When NiCdTi₂O₆ in No. 146 is calculated with CHGNet 0.3.0 (machine-learned potential), the K0 is 129 GPa.

When Ga₂SbI in No. 156 is calculated with rev-vdW-DF2 (remark: doubtful), the near-Fermi-level density of states (DOS, window half-width ≈ 0.4 eV) is 0.276 states/eV per atom.